Calculated properties

We ran PBE+D3(BJ) on ordered Li3SeCl0.5I0.5 (space group P4/mmm) and found that its ΔH_f is -1.34 eV/atom.
We ran GGA-PBEsol on CrGe2Hg2 (space group Imm2) and found that its ΔH_f is 0.37 eV/atom.
When In2N4ScY (space group P1) is calculated with LDA, the ΔH_f is -1.12 eV/atom.
When ordered Mg0.375Zn0.625O (space group Pm) (Pm ordered phase, 42% dissimilar pairs) is calculated with r²SCAN (remark: doubtful: it includes the strain energy of another functional's geometry), the ΔH_f is -2.13 eV/atom.
When IrNiSi4 (space group R-3m) is calculated with MACE-MPA-0 (machine-learned potential), the ΔH_f is -0.42 eV/atom.
We ran revPBE on ordered PbHf0.5Ti0.5O3 (space group Pmm2) (remark: doubtful: it includes the strain energy of another functional's geometry) and found that its ΔH_f is -2.26 eV/atom.
We ran GGA-PBEsol on Co3Mn (space group P63/mmc) (remark: doubtful: the run may have ended in a false, metastable or unconverged electronic or spin state) and found that its ΔH_f is 0.07 eV/atom.
We ran MACE-MPA-0 (machine-learned potential) on CGe4Si4Sn (space group R3m) and found that its ΔH_f is 0.29 eV/atom.
We ran r²SCAN on Al5Co2MnNiPt (space group Pm) (remark: doubtful: it includes the strain energy of another functional's geometry) and found that its ΔH_f is -0.59 eV/atom.
When La2FeAlO6 (space group R-3) is calculated with rSCAN (remark: doubtful: it includes the strain energy of another functional's geometry), the ΔH_f is -3.24 eV/atom.
When CoAg (space group P-6m2) is calculated with GGA-PBE (remark: doubtful: it includes the strain energy of another functional's geometry), the ΔH_f is 0.51 eV/atom.
We ran GGA-PBEsol on ordered BaCl0.4Br1.6 (space group P4/n) and found that its ΔH_f is -2.45 eV/atom.